{"formula": "Al4 Ga1 In1 Se3 Te3", "sg": "Cm, monoclinic", "xc": "PET-OMAD-S+D3(BJ) (machine-learned potential)", "Hill shear modulus [GPa]": 17.05, "Hill Young's modulus EH [GPa]": 42.80, "largest normal-mode wavenumber at the simulation cell's Brillouin-zone center [cm⁻¹]": 428.0, "excess enthalpy over a mechanical mixture of Cm InGa5Te3Se3 and Cm InAl5Te3Se3 [meV per atom]": -0.104, "Poisson's ratio (Hill)": 0.255}
{"formula": "Pt5Se6Te4", "sg": "P-1", "xc": "HSE06", "D(E) averaged from about 0.4 eV below to about 0.4 eV above EF [states/eV per atom]": 0.226}
{"formula": "ordered Ba0.5Ca0.5F", "sg": "R-3m, rhombohedral", "case": "(10-10) surface plane, slab thickness = 7.5 Å", "xc": "r2SCAN+SOC", "surface energy [J m⁻²]": 0.54}
{"formula": "Ag7PdAl", "sg": "Imm2", "xc": "r2SCAN", "heat of formation [eV atom⁻¹]": -0.07}
{"formula": "Ag6 Au2 Sb1", "case": "thin film exposing the (010) face, about 13 Å thick, orientation given in the ordered crystal's axes, with magnesium in place of the outermost silver", "xc": "PBEsol", "D(E) averaged from about 0.2 eV below to about 0.2 eV above EF [states/eV per atom]": 0.352}
{"formula": "As1 Bi1 Pd1", "sg": "P213, cubic", "case": "(001) surface plane, slab thickness = 12.7 Å", "xc": "PBEsol", "surface energy [J m⁻²]": 0.66}
{"formula": "Ba2GaSnAs", "sg": "P21/m", "case": "(010) surface, 6.9 Å film", "xc": "WC", "ionisation energy [eV]": 2.98}
{"formula": "Al4 Co1 Ni3", "sg": "Pmmm, orthorhombic", "case": "Au on the Ni site (site 2 of 2), sublattice concentration 1/12", "xc": "HSE06", "remark": "doubtful: the cells may be in different spin or electronic states, so their differences needn't come from the stated change", "D(E) averaged from about 0.4 eV below to about 0.4 eV above EF [states/eV per atom]": 0.270, "net spin magnetic moment per cell [μ_B]": 6.631}